Simulation summary

compound & space group & case & functional & remark & result & observed \\
\hline
Ti2TaNi & P4/mmm & on the lattice of Ti2MoNi & PBEsol & without LO-TO splitting & highest-frequency Γ mode without LO–TO splitting 306 1/cm & - \\
Zn4SSeTe2 & Cm & +3% uniaxial strain along [010], other dimensions held & HSE06 & - & lowest Γ-point phonon frequency excluding acoustic modes (imaginary reported as negative) 52.66 1/cm & - \\
orthorhombic NbP (niobium phosphide) & Cmcm & - & r2SCAN & - & crystal density 6.658 g/cm3; average nearest-neighbour interatomic distance 2.515 Å; cell length a 3.202 Å; b-axis length 8.918 Å; unit-cell parameter c 4.328 Å; mean bond length between the P site and its 2 nearest neighbours 2.515 Å & NbP (tetragonal, I41md): density = 6.5 g/cm³ (298 K) \\
cubic ZrPt$_7$ & Fm$\bar{3}$m & - & TM & - & heat of formation -0.5 eV per atom & - \\